We ran HISS on an O vacancy with 2 La in place of 2 Hf beside it near the interface of monoclinic HfO2(001) on amorphous SiO2 (located in the monoclinic-phase HfO2, 0.7 Å off interface #1) (remark: one site in one model; shallow levels aren't counted) and found that its stable charge state with the Fermi level at the VBM of monoclinic HfO2 is 2 e and its q_stable (E_F at CBM of m-HfO2) is -2 e.